- chlorine-passivated (2×1) reconstruction of the silicon (001) surface, outside the reaction site, reaction SiH2Cl2(g) → SiHCl2* + H* (dissociative adsorption) at the two atoms of one dimer (bare Si and bare Si), slab model with a 2.36 nm² lateral cell: r²SCAN+rVV10 d(Si–Si) at the TS (bond formed) 2.82 Å, transition-state interatomic distance of the H–Si bond made in the reaction 1.61 Å, R(Si-H) in the transition-state geometry, bond broken 1.70 Å, lower bound on the imaginary frequency of the transition state 86 cm-1